formula; space group; method; mean atomic volume [Å3/atom]
tetragonal Mn3Al4 intermetallic; I4/mmm; DFT (r2SCAN); 14.4